DFT results

Ni4Cu7Zn in P-1 / r²SCAN / resistivity times mean free path along worst axis: 9.94 ×10⁻¹⁶ Ω m²